1. clean Al(111), C atom (in CH2; bonded to 2 H, and to 2 Al of the surface) of the adsorbed product of the step Me* → CH2* + H* (earlier: Me is adsorbed alone), coverage 0.91 per nm²: r2SCAN ΔSCF on r2SCAN+rVV10 geometries (remark: not checked against measurements; the product may have lower forms) EB(C 1s) + Φ(adsorbate-free surface) − EB(C 1s of C bonded to 4 H in gas-phase CH4) -4.31 eV, carbon 1s chemical shift (initial-state part, relative to carbon bonded to 4 H in CH4 vapour, after adding the work function of the surface without adsorbates) 0.16 eV, final-state (FS) term of the C 1s CLS (ref. C bound to 4 H in CH4 gas, adsorbate-free surface WF added) -4.47 eV
2. clean (010) surface of β-Ga2O3, C atom (bonded to O and Mo, and to O of the surface) of intact adsorbed Mo(CO)6, coverage 0.73 per nm²: PBEsol ΔSCF on r2SCAN+rVV10 geometries (remark: not checked against measurements; the surface is metastable, as it has a lower form; less sure, as electrons probably drifted into a level that the hole pulls down) C 1s XPS chemical shift vs. C bonded to O and Mo in gaseous molybdenum hexacarbonyl 0.38 eV
3. clean (0001) surface of β-Si3N4, C atom (bonded to H and 2 C, and to Si of the surface) of intact adsorbed RuCp2, coverage 0.67 per nm²: r2SCAN ΔSCF on r2SCAN+rVV10 geometries (remark: not checked against measurements; the surface is metastable, as it has a lower form; partly dissociated, with a bond stretched by over 18%) core-level C 1s binding-energy shift (relative to C bonded to H, 2 C and Ru in gaseous RuCp2) -0.51 eV, initial-state part of the C 1s shift (relative to C bonded to H, 2 C and Ru in gaseous RuCp2) 0.65 eV, final-state (screening) part of the C 1s shift (relative to C bonded to H, 2 C and Ru in gaseous RuCp2) -1.16 eV
4. clean In0.5Ga0.5As(110) surface, C atom (bonded to 2 C and N) of intact adsorbed aniline, coverage 0.69 per nm²: HSE06 ΔSCF on r2SCAN+rVV10 geometries (remark: not checked against measurements; the alloy is an ordered stand-in; less sure, as electrons probably drifted into a level that the hole pulls down) C 1s BE shift from C bonded to N and 2 C in aniline vapor -0.31 eV
5. amorphous HfO2 with 6.7 OH groups/nm², C atom (in a molecule with no bond to the surface; bonded to 2 C; one of 2 alike) of intact adsorbed 3-hexyne, coverage 0.84 per nm²: HSE06 ΔSCF on r2SCAN+rVV10 geometries (remark: not checked against measurements; one small patch, and a learned potential made the glass) core-level C 1s binding-energy shift (relative to C bonded to 2 C in gaseous hexyne) -0.66 eV
6. 4H-SiC slab with SiO2-covered polar surfaces, C atom (bonded to 3 Si at 1.84 to 1.90 Å and 1 Sb at 2.14 Å; bonded to the added Sb; 1.4 Å into the 4H-SiC from the interface at the Si face (0001) of 4H-SiC) at a Si dangling bond (backed by three C) with Sb in place of the Si (charge 0; 0.3 Å into the 4H-SiC from the interface at the Si face (0001) of 4H-SiC) in a stack: r2SCAN ΔSCF on HSE06 geometries (remark: atoms' shifts narrowly missed their lab check; one small model of the interface) C 1s binding energy shift with respect to the average in the interior of defect-free 4H-SiC -0.06 eV
7. bare (010) surface of NiSi (space group Pnma, b < a and b < c), C atom (bonded to 2 H, N and C; one of 4 alike) of intact adsorbed Zr(NEtMe)4, coverage 0.44 per nm²: PBEsol ΔSCF on r2SCAN+rVV10 geometries (remark: not checked against measurements; the thin slab distorts; the surface is metastable, as it has a lower form; partly dissociated, with a bond stretched by over 18%; a charge-transfer final state, so the main line may lie higher) core-level C 1s binding-energy shift (relative to C bonded to 2 H, N and C in gaseous Zr(NEtMe)4, after adding the adsorbate-free surface's work function) 0.03 eV
8. gaseous octafluorocyclobutane (C4F8), C atom (bonded to 2 F and 2 C; one of 4 alike), isolated molecule: all-electron r2SCAN ΔSCF on r2SCAN+rVV10 geometries C 1s BE shift from C with 4 bonded H neighbors in CH4 vapor 6.11 eV